First-principles data

DFT-r2SCAN predicts that MnAgSe$_{2}$ (R3m) (remark: not the ground state) has an atomic volume of 21.8 Å^3/atom.